[DFT-PBEsol] CdHgZnSe3 (cadmium mercury zinc selenide) in Cm, #8, (010) surface plane, 8.4 Å film: electron affinity = 4.42 eV
[PBEsol+SOC] brannerite UTi2O6, (110) surface plane, 6.8 Å film: electron affinity = 3.98 eV
[SCAN+rVV10] ZnAs2 (zinc arsenide) in P4_32_12, #96, (001) surface plane, 4.8 Å film: electron affinity = 3.58 eV
[hybrid DFT (HSE06)] Cs2K2CdP2 (cesium potassium cadmium phosphide) in R-3m, #166, (11-20) surface plane, 5.8 Å film: electron affinity = 1.30 eV
[DFT (r2SCAN)] Li2NbO3 in C2/m, (010) surface, 13.2 Å film: electron affinity = 3.01 eV
[HSE06+D3] GaCl (gallium chloride) in C2/m, #12, nanosheet, 2 layers: electron affinity = 3.61 eV
[hybrid DFT (HSE06)] CrPd2O6, sheet: electron affinity = 7.35 eV
[DFT-PBEsol] BeZn4S3Te2 in R3m, #160, (11-20) surface plane, 7.9 Å film: electron affinity = 3.40 eV
[HISS] LiTlCl4 (lithium thallium chloride) in C2/m, #12, nanosheet, 3 layers: electron affinity = 5.42 eV
[BEEF-vdW] FrCdP (francium cadmium phosphide) in P4/nmm, #129, (101) surface plane, 8.0 Å film: electron affinity = 3.55 eV
[hybrid DFT (HSE06)] Sr2La2O5 (strontium lanthanum oxide) in Cmce, #64, (001) surface plane, 13.6 Å film: electron affinity = 1.06 eV
[DFT (LDA)] AuAsO4 in I-4, #82, (100) surface plane, 6.0 Å film: electron affinity = 6.29 eV
[DFT (r2SCAN)] Sr2NiO3Cl, film, in (100) orientation,, about 8 Å thick: electron affinity = 4.85 eV
[hybrid DFT (HSE06)] Ga2Ge2O7 in P21/c, (010) surface, 14.6 Å film: electron affinity = 5.04 eV
[r2SCAN+D3(BJ)] Na2HgSnSe4 in I-4, (100) surface, 16.8 Å film: electron affinity = 4.23 eV
[r2SCAN+SOC] SrV3O8 (strontium vanadium oxide) in C2/m, #12, (100) surface plane, 4.3 Å film: electron affinity = 5.60 eV